LaCoIrO6 [P312] (at 600 K) was studied in r2SCAN+U, where its phonon thermal conductivity (κph) equals 2.7 W/mK, its lattice contribution to thermal conductivity in the isotopically pure limit equals 2.7 W/mK, its lattice thermal conductivity κL for 100 nm grains equals 2.4 W/mK, its lattice thermal diffusivity equals 0.92 mm²/s, its heat capacity at constant volume (Cv) equals 2.99 MJ/(m³ K) and its specific-heat-weighted anharmonic phonon linewidth in percent of frequency equals 2.7. ZnS [P3m1, no. 156] (at 300 K) was studied in r²SCAN, where its lattice thermal conductivity κL in the a direction equals 33 W/mK, its lattice thermal conductivity κl in the b direction equals 33 W/mK and its lattice thermal conductivity κl in the c direction equals 30 W/mK. As measured, ZnS (cubic, F-43m) has a thermal conductivity of 0.27 W/(cm K) (300 K). As measured, ZnS (wurtzite, P63mc) has a thermal conductivity of 27 W/(m K) (in the basal plane). Sr2AuAs [Fm-3m] (at 300 K) was studied in r2SCAN+rVV10, where its phonon thermal conductivity (κph) equals 1.4 W/mK, its lattice contribution to thermal conductivity in the isotopically pure limit equals 1.4 W/mK, its lattice thermal conductivity κL for 100 nm grains equals 1.1 W/mK, its lattice thermal diffusivity equals 0.92 mm²/s, its heat capacity at constant volume (Cv) equals 1.50 MJ/(m³ K) and its specific-heat-weighted anharmonic phonon linewidth in percent of frequency equals 4.2. Within r2SCAN+rVV10, Ba4Ga4SnSe12 [P-421c] (at 600 K) is found to have a phonon thermal conductivity (κph) of 0.56 W/mK, a lattice contribution to thermal conductivity in the isotopically pure limit of 0.56 W/mK, a lattice thermal conductivity κL for 100 nm grains of 0.51 W/mK, a lattice thermal diffusivity of 0.39 mm²/s, a heat capacity at constant volume (Cv) of 1.42 MJ/(m³ K) and a specific-heat-weighted anharmonic phonon linewidth in percent of frequency of 3.8.